First-principles data

Task: estimate the r²SCAN on HSE06 geometries result for La_Hf in monoclinic HfO2 (P21/c) (charge +2, spin 3/2, about C1 symmetry, nucleus: Hf with 7 O at 2.00 to 2.31 Å, 6.61 Å from the atom with the most spin) (remark: a lower, rearranged state exists; the isotropic part lacks core polarization).
Answer: isotropic component of the ¹⁷⁷Hf hyperfine tensor -6.69 MHz and b(¹⁷⁷Hf) in A∥ = a + 2b 0.41 MHz